First-principles data

AlSc₄Ge₇ (I4̄m2, #119) | r2SCAN | states at the Fermi level: 0.41 per eV per atom
Hf4MoAu3 (P4/mmm) | r2SCAN | states at the Fermi level: 0.79 per eV per atom
La₂AsSe (R3̄m, #166) | r²SCAN+rVV10 | states at the Fermi level: 0.39 per eV per atom
Au₂CuSc₃ (P4/mmm, #123) | r2SCAN | states at the Fermi level: 0.60 per eV per atom
In₂Au₉Ba (R3̄m, #166) | r2SCAN | states at the Fermi level: 0.34 per eV per atom
Cu₂Ni₂Sr₃P₄ (P3̄m1, #164) | r2SCAN | states at the Fermi level: 0.33 per eV per atom
Pd₄Sc₂LuSi₄ (Immm, #71) | r2SCAN | states at the Fermi level: 0.46 per eV per atom
Pd6PtCu2 (P42/mnm) | r2SCAN | states at the Fermi level: 0.97 per eV per atom
PdLa₃ (Cmcm, #63) | r2SCAN | states at the Fermi level: 1.24 per eV per atom
Ti4FeRu3 (Pmmm) | r2SCAN | states at the Fermi level: 0.25 per eV per atom
AcRhPO (P4/nmm) | r2SCAN | states at the Fermi level: 0.29 per eV per atom
Ca4NiAu (C2/c) | r2SCAN | states at the Fermi level: 0.56 per eV per atom
Ba2Ag3In4Sn (P-4m2) | r2SCAN | states at the Fermi level: 0.47 per eV per atom
IrMn₂Te₆ (P3̄1m, #162) | r²SCAN+rVV10 | states at the Fermi level: 0.27 per eV per atom
Ti₅MnSe₁₀ (P1̄, #2) | r2SCAN | states at the Fermi level: 0.36 per eV per atom
AlZnAg₆ (P6̄m2, #187) | r2SCAN | states at the Fermi level: 0.29 per eV per atom
Cu₈Mg₃Sc (R3m, #160) | r2SCAN | states at the Fermi level: 0.55 per eV per atom
Ga₂Pd₈Ni (C2/m, #12) | r2SCAN | states at the Fermi level: 0.55 per eV per atom
Sc3PdSe (Cmcm) | r2SCAN | states at the Fermi level: 0.59 per eV per atom
Bi₂In₆Ca (C2/m, #12) | r²SCAN+rVV10 | states at the Fermi level: 0.37 per eV per atom
YRh4ZnGa2 (P4/mmm) | r2SCAN | states at the Fermi level: 0.19 per eV per atom
GaIrCu₂ (P4/mmm, #123) | r2SCAN | states at the Fermi level: 0.25 per eV per atom
Ga₃Fe₄Ti (Pmmm, #47) | r2SCAN | states at the Fermi level: 0.46 per eV per atom
Chevrel-phase Mo₆NdS₈ | r2SCAN | states at the Fermi level: 0.40 per eV per atom